[CCSD(T)//ωB97X-D3(BJ)] the gas-phase ion-pair formation e⁻ + Zr(NH2)2 → Zr(NH2)⁺ + NH2⁻ + e⁻ (remark: not checked against measurements; a ground state's spin is unsure): thermochemical threshold at 0 K = 9.70 eV
[r2SCAN-D4//ωB97X-D3(BJ)] gas-phase reaction e + SiF(NH2)2 → Si(NH2)2 + F⁺ + 2e (remark: not checked against measurements): thermochemical threshold at 0 K = 22.31 eV
[B2GP-PLYP-D3(BJ)//ωB97X-D3(BJ)] gas-phase reaction e + HfF4(C2H4) → HfF3(C2H4) + F⁺ + 2e (remark: not checked against measurements): thermochemical threshold at 0 K = 23.50 eV
[B2GP-PLYP-D3(BJ)//ωB97X-D3(BJ)] the gas-phase dissociative electron attachment e⁻ + HfCl2Br2 → HfClBr2 + Cl⁻ (remark: not checked against measurements): thermochemical threshold at 0 K = 1.75 eV
[B2GP-PLYP-D3(BJ)//ωB97X-D3(BJ)] gas-phase dissociative ionization e⁻ + GeCl2(OtBu) → GeCl(OtBu)⁺ + Cl + 2 e⁻ (remark: not checked against measurements): thermochemical threshold at 0 K = 11.04 eV
[ωB97M-V//ωB97X-D3(BJ)] the gas-phase dissociative electron attachment e⁻ + InCl2(NC4H8) → InCl2⁻ + NC4H8, ligand: pyrrolidino (remark: not checked against measurements): thermochemical threshold at 0 K = -0.99 eV
[B2GP-PLYP-D3(BJ)//ωB97X-D3(BJ)] gas-phase ion-pair dissociation e⁻ + GeF4(OH2) → GeF3(OH2)⁺ + F⁻ + e⁻ (remark: not checked against measurements): thermochemical threshold at 0 K = 9.52 eV
[r2SCAN-D4//ωB97X-D3(BJ)] gas-phase electron-impact dissociative ionization e + YCl2I → YCl2⁺ + I + 2e (remark: not checked against measurements): thermochemical threshold at 0 K = 10.40 eV
[CCSD(T)//ωB97X-D3(BJ)] Pb⁺ production in the gas phase through e⁻ + PbF → Pb⁺ + F + 2e⁻ (remark: not checked against measurements): thermochemical threshold at 0 K = 11.10 eV
[PBE0-D3(BJ)//ωB97X-D3(BJ)] gas-phase ion-pair dissociation e⁻ + GeClBr → GeCl⁺ + Br⁻ + e⁻ (remark: not checked against measurements): thermochemical threshold at 0 K = 7.66 eV
[CCSD(T)//ωB97X-D3(BJ)] the gas-phase dissociative electron attachment e⁻ + InH(NEt2) → InH + NEt2⁻ (remark: not checked against measurements): thermochemical threshold at 0 K = 0.37 eV
[CCSD(T)//ωB97X-D3(BJ)] gas-phase ion-pair dissociation e⁻ + CF3CHO → CF2CHO⁺ + F⁻ + e⁻, parent molecule: trifluoroacetaldehyde (remark: not checked against measurements): thermochemical threshold at 0 K = 10.69 eV
[B2GP-PLYP-D3(BJ)//ωB97X-D3(BJ)] gas-phase electron-impact dissociative ionization e + ReO2F2 → ReOF2⁺ + O + 2e (remark: not checked against measurements; a ground state's spin is unsure): thermochemical threshold at 0 K = 15.54 eV
[r2SCAN-D4//ωB97X-D3(BJ)] the gas-phase ion-pair formation e⁻ + Rh(MeCp)2 → Rh(MeCp)⁺ + MeCp⁻ + e⁻ (remark: not checked against measurements): thermochemical threshold at 0 K = 8.53 eV
[PBE0-D3(BJ)//ωB97X-D3(BJ)] gas-phase dissociative ionization e⁻ + AlMe2(NEt2) → AlMe2 + NEt2⁺ (rearranged) + 2 e⁻ (remark: not checked against measurements): thermochemical threshold at 0 K = 8.97 eV
[CCSD(T)//ωB97X-D3(BJ)] gas-phase electron-impact dissociative ionization e + FeH2(CO)2 → FeH(CO)2⁺ + H + 2e (remark: not checked against measurements; some of this molecule's thresholds have a large triples correction; a ground state's spin is unsure; a structure keeps a stray imaginary mode): thermochemical threshold at 0 K = 9.91 eV
[B2GP-PLYP-D3(BJ)//ωB97X-D3(BJ)] gas-phase ion-pair formation e⁻ + SnCl4(NMe3) → SnCl4⁻ + NMe3⁺ + e⁻ (remark: not checked against measurements): thermochemical threshold at 0 K = 6.12 eV
[B2GP-PLYP-D3(BJ)//ωB97X-D3(BJ)] gas-phase dissociative electron attachment e⁻ + Ir(thd) → Ir + thd⁻, thd: 2,2,6,6-tetramethyl-3,5-heptanedionato (remark: not checked against measurements; includes a large, rough spin-orbit shift): thermochemical threshold at 0 K = 0.61 eV
[CCSD(T)//ωB97X-D3(BJ)] gas-phase DEA reaction GeFI3 + e⁻ → GeFI2 + I⁻ (remark: not checked against measurements): thermochemical threshold at 0 K = -0.54 eV
[ωB97M-V//ωB97X-D3(BJ)] the gas-phase dissociative ionization e⁻ + Ge(NMe2)3 → Ge(NMe2)2 + NMe2⁺ + 2 e⁻ (remark: not checked against measurements; a ground state's spin is unsure; the ion is taken intact, though it has a lower isomer): thermochemical threshold at 0 K = 9.81 eV
[r2SCAN-D4//ωB97X-D3(BJ)] the gas-phase dissociative electron attachment e⁻ + Nb(NtBu)Cl → Nb(NtBu) + Cl⁻ (remark: not checked against measurements): thermochemical threshold at 0 K = 1.16 eV
[r2SCAN-D4//ωB97X-D3(BJ)] gas-phase dissociative ionization e⁻ + SiF3(NMe2) → SiF2(NMe2) + F⁺ + 2 e⁻ (remark: not checked against measurements): thermochemical threshold at 0 K = 24.31 eV
[B2GP-PLYP-D3(BJ)//ωB97X-D3(BJ)] gas-phase dissociative ionization e⁻ + InH(OtBu) → In(OtBu) + H⁺ + 2 e⁻ (remark: not checked against measurements): thermochemical threshold at 0 K = 14.32 eV
[B2GP-PLYP-D3(BJ)//ωB97X-D3(BJ)] gas-phase dissociative ionization e⁻ + AlMeF2 → AlF2 + CH3⁺ + 2 e⁻ (remark: not checked against measurements): thermochemical threshold at 0 K = 13.33 eV